Simulation summary

BeCaF4 [I4_1/a] was studied in SevenNet-0 (machine-learned potential), where its formation energy from the elements equals -3.58 eV atom⁻¹. AgF6Ta [R-3m] was studied in rSCAN (remark: doubtful: it includes the strain energy of another functional's geometry), where its formation energy from the elements equals -2.94 eV atom⁻¹. Within N12, CdHg3SeTe3 [R3m] is found to have a formation energy from the elements of -0.21 eV atom⁻¹. Within MACE-MPA-0 (machine-learned potential), CoNi4Pd3 [P4/mmm] is found to have a formation energy from the elements of 0.03 eV atom⁻¹.